According to rev-vdW-DF2, Ga₂Al₂Se₃S₃ (#8) (remark: doubtful: it includes the strain energy of another functional's geometry) has a mixing enthalpy with respect to Cm GaAlS₃ and Cm GaAlSe₃ of 6.167 meV/atom. At the PBE level, Ga₂Al₂Se₅S (#8) (remark: doubtful: it includes the strain energy of another functional's geometry) shows a mixing enthalpy with respect to Cm GaAlS₃ and Cm GaAlSe₃ of 6.575 meV/atom.